rock salt niobium nitride(100) surface / r2SCAN meta-GGA / E_vac − EF: 3.00 eV [experiment: NbN (Fm-3m): work function 4.72 eV (MOCVD film, few at.% C and O)]
rock salt vanadium carbide(100) surface / r2SCAN+rVV10 / E_vac − EF: 4.34 eV [experiment: VC (Fm-3m): work function 3.8 eV]